First-principles data

| crystal | symmetry | case | theory | result |
|---|---|---|---|---|
| orthorhombic Bi2CuO2Br3 | Cmcm, No. 63 | gap: HSE06, wavelength: 589, thickness: 500 | r2SCAN with spin-orbit coupling, by independent particles and with the shift to HSE06's gap, at long wavelengths | zero-frequency IPA refractive index n(0) including spin–orbit interaction 2.40; zero-frequency IPA birefringence including spin–orbit interaction 0.180 |
| Ba(OH)2·H2O | Pm | - | r2SCAN+rVV10 | E_compound − E_competing phases 35 meV per atom; E_coh 4.14 eV/atom |